Crystal & Case & Functional & Bond distance between the copper centre and the ligand's amine N atom [Å] \\
\hline
aqueous [Cu(C2H7NO)2]⁺ & linear, singlet, ligand bound by 2 amine N, protonated at alcohol O ×2; ligand, in any protonation state: ethanolamine & B3LYP-D4/C-PCM with no outer waters & 1.941 \\